Computed values

Q: What does r2SCAN+D3(BJ)-ATM give for a boron substitutional on oxygen in In2Y6CO (Fm-3m, no. 225) (1/4 substitution)?
A: The substitution energy is 6.24 eV.

Q: What does PET-OMat-S (machine-learned potential) give for a hafnium substitutional on tantalum (site 1 of 3) in Nb2Ta3C2N3 (P3m1, no. 156) (1/12 substitution)?
A: The substitution energy is 0.19 eV.

Q: What does LDA give for a vanadium substitutional on titanium in Al4ZnNi2Ti (I4/mmm, no. 139) (1/4 substitution) (remark: doubtful: it includes the strain energy of another functional's geometry)?
A: The substitution energy is 0.58 eV.

Task: estimate the SevenNet-0 (machine-learned potential) result for a calcium substitutional on barium (10-fold site) in Sn5Ba3 (Cmcm, no. 63) (1/12 substitution).
Answer: substitution energy 0.52 eV